1. Rb₂SnAsH (P2₁/m): r2SCAN+rVV10 electron band mass 0.24 m_0
2. Li2CaSiO4 (I-42m): r²SCAN abs(CQ) for O 2.22 MHz, highest-frequency O NQR line 0.640 MHz